## Ca3Zn4Ge2 [C2/m]
r²SCAN results
ε″ (interband, 3 eV): 8.9
ε″ (interband, 5 eV): 6.0